Simulation summary

According to r2SCAN+rVV10, amorphous Sb27Se73 has a mean Born charge (Sb) of 2.80 e and a mean Born charge (Se) of -1.05 e.
At the r2SCAN+rVV10 level, amorphous Sb29S38Se33 shows a mean Born charge (S) of -1.35 e, a mean Born charge (Sb) of 2.85 e and a mean Born charge (Se) of -0.94 e.